Computed values

| Crystal | Theory | Shortest distance to an Nb atom at the most stable adsorption site [Å] | Height above the topmost atom of the clean surface at the most stable adsorption site [Å] | QTAIM (Bader) charge at the minimum-energy site [e] | Absolute Hirshfeld spin moment of the adatom at its most stable site [μ_B] |
|---|---|---|---|---|---|
| a single Al adatom on Nb(100) | r²SCAN+rVV10 | 2.74 | 1.48 | -0.10 | 0.00 |